the gas-phase reaction Si(CH3)3(NHSi(CH3)3) + SiH(NH2)3 → SiH(CH3)3 + Si(CH3)3(NHSi(NH2)3), second reactant: a molecular model of a hydride on nitride; surface modeled: silicon nitride | PBE0-D3(BJ)//ωB97X-D3(BJ) (remark: not checked against measurements) | activation enthalpy at 298 K (from separated reactants, singlet path): 120.9 kJ/mol
the gas-phase ligand exchange IrCl3 + Zn(C2H5)2 → Ir(C2H5)Cl2 + Zn(C2H5)Cl | ωB97M-V//ωB97X-D3(BJ) (remark: not checked against measurements; strong spin-orbit coupling is left out) | activation enthalpy at 298 K (from separated reactants, triplet path): -68.4 kJ/mol
gas-phase reaction Al(C2H5)2(EtCp) → AlH(C2H5)(EtCp) + C2H4 | RPBE//PBE0-D3(BJ) (remark: the same calculation in ωB97M-V missed its lab check on main-group barriers) | activation enthalpy at 298 K (one step): 134.2 kJ/mol
oxidative-addition channel of the gas-phase Ir(acac)(CO)₂ + SiH₂Cl₂ reaction leading to Ir(SiH₂Cl)(acac)Cl(CO)₂, acac: acetylacetonate | r2SCAN-D4//ωB97X-D3(BJ) (remark: the same calculation in ωB97M-V missed its lab check on activation energies; part of the path wasn't followed, so the barrier may be higher) | activation enthalpy at 298 K (from separated reactants, singlet path): 70.0 kJ/mol
gas-phase reaction Ti(NEt2)4 → TiH(NEt2)3 + EtN=CHMe | ωB97M(2)//PBE0-D3(BJ) (remark: not checked against measurements) | activation enthalpy at 298 K (one step): 180.3 kJ/mol
the gas-phase reaction S(NEtMe)2 → SH(NEtMe) + MeN=CHMe | ωB97M-V//PBE0-D3(BJ) (remark: not checked against measurements) | activation enthalpy at 298 K (one step): 383.1 kJ/mol | Gibbs energy of activation at 298 K and 1 bar (one step): 382 kJ/mol | Gibbs energy of activation at 500 K and 1 bar (one step): 381 kJ/mol | Gibbs energy of activation at 700 K and 1 bar (one step): 381 kJ/mol
gas-phase reaction HF + Si(OH)(OSiH3)3 → H2O + SiF(OSiH3)3, second reactant: a molecular model of a lone silanol; surface modeled: silica | PW6B95-D3(BJ)//ωB97X-D3(BJ) (remark: not checked against measurements) | activation enthalpy at 298 K (from separated reactants, singlet path): 59.8 kJ/mol
gas-phase reaction InCp3 + H2O → InCp2(OH) + CpH | CCSD(T)//PBE0-D3(BJ) (remark: not checked against measurements; the saddle lies below the separated products; the barrier from the reactants' complex may be much higher) | activation enthalpy at 298 K (one step, from separated reactants): 21.2 kJ/mol
gas-phase reaction Nb((CH3)3CN)(N(CH3)2)3 → NbH((CH3)3CN)(N(CH3)2)2 + CH3NCH2 | RPBE//PBE0-D3(BJ) (remark: the same calculation in ωB97M-V missed its lab check on main-group barriers) | activation enthalpy at 298 K (one step): 181.8 kJ/mol
the gas-phase reaction SiH2(NEt2)2 → SiH3(NEt2) + EtN=CHMe | r2SCAN-D4//PBE0-D3(BJ) (remark: not checked against measurements) | activation enthalpy at 298 K (one step): 276.9 kJ/mol
gas-phase reaction CH3CH2NHCH3 → CH3NH2 + C2H4 | optB88-vdW//PBE0-D3(BJ) (remark: the same calculation in ωB97M-V missed its lab check on main-group barriers) | activation enthalpy at 298 K (one step): 255.7 kJ/mol
the gas-phase ligand exchange WOCl4 + SiH(CH3)3 → WH(O)Cl3 + SiCl(CH3)3 | PBE0-D3(BJ)//ωB97X-D3(BJ) (remark: not checked against measurements) | activation enthalpy at 298 K (from separated reactants, singlet path): 44.2 kJ/mol